Computed values

detailed balance with unit sticking on r²SCAN+rVV10//rev-vdW-DF2 predicts that Ti(CH3CH(CH3)O)4 adsorbed on Si/Ti-terminated Ti5Si3(0001) (remark: the same calculation in rev-vdW-DF2 missed its lab check on binding energies; run without spin, with rev-vdW-DF2's change with spin added) has a log₁₀ of the desorption rate coefficient in s⁻¹ at 200 °C of -20.0, a log₁₀ of the desorption rate coefficient in s⁻¹ at 300 °C of -12.6 and a log₁₀ of the desorption rate coefficient in s⁻¹ at 400 °C of -7.4.